First-principles data

rhombohedral BaLaNO in R3m, +1% isotropic strain within the (10-10) plane | DFT-PBEsol | energy relative to the unstrained cell: 0.370 meV/atom | mean in-plane stress, positive in tension: 0.932 GPa
monoclinic Ga2AlP2As in Cm, ε_[100] = +0.8%, uniaxial | DFT-r2SCAN | energy relative to the unstrained cell: 0.572 meV/atom | uniaxial stress, positive in tension: 1.084 GPa